Simulation summary

1. monoclinic WZrS₄ (P2/m, No. 10): vdW-DF3-opt1 average DOS within approximately ±0.2 eV of the Fermi level 0.521 states/eV per atom
2. orthorhombic WLaO₄ (Cmmm, No. 65): r²SCAN average DOS within approximately ±0.2 eV of the Fermi level 0.394 states/eV per atom, Hill shear modulus 51.50 GPa, E_VRH 140.6 GPa, Poisson's ratio (Voigt–Reuss–Hill average) 0.365, longitudinal wave velocity of the polycrystalline aggregate 5.724 km s⁻¹, transverse sound velocity v_t of the polycrystalline aggregate 2.636 km s⁻¹
3. V3B2 (P4/mbm), +1.6% biaxial strain in the (001) plane: LDA average DOS within approximately ±0.2 eV of the Fermi level 0.401 states/eV per atom
4. orthorhombic AlWO₄ (Cmmm, No. 65), +1.5% biaxial strain in the (001) plane: optB88-vdW average DOS within approximately ±0.2 eV of the Fermi level 0.205 states/eV per atom
5. orthorhombic Ga₂CuSc (Cmcm, No. 63): r²SCAN average DOS within approximately ±0.2 eV of the Fermi level 0.391 states/eV per atom, Hill shear modulus 62.55 GPa, E_VRH 156.5 GPa, Poisson's ratio (Voigt–Reuss–Hill average) 0.251, longitudinal wave velocity of the polycrystalline aggregate 5.383 km s⁻¹, transverse sound velocity v_t of the polycrystalline aggregate 3.105 km s⁻¹
6. trigonal MoSeTe (P3m1, No. 156), on the lattice of MnSeTe: LDA (VWN) average DOS within approximately ±0.2 eV of the Fermi level 0.587 states/eV per atom, avg. Fermi velocity v_F 1.698 10⁵ m/s
7. Pd4InSn2Sb (I4/mmm): r²SCAN (remark: doubtful) average DOS within approximately ±0.2 eV of the Fermi level 0.550 states/eV per atom
8. Zr6CuSn (Pm-3), +2% uniaxial strain along [111]: r²SCAN-L average DOS within approximately ±0.2 eV of the Fermi level 0.748 states/eV per atom